Crystal; Symmetry; System; Theory; Remark; Radial force constant of the shortest Cl–B pair [eV/Å²]; Radial force constant of the shortest Cl–As pair [eV/Å²]; Cl–B stretching force constant for the 2nd nearest B atom [eV/Å²]; Cl–As stretching force constant for the 2nd nearest As atom [eV/Å²]
cubic BAs; F-43m; interstitial Cl, charge +1; DFT-PBEsol; "from a small supercell, whose images affect the defect strongly; rough, as an atom is too loosely held to be harmonic"; 16.1; 16.4; 3.3; 7.0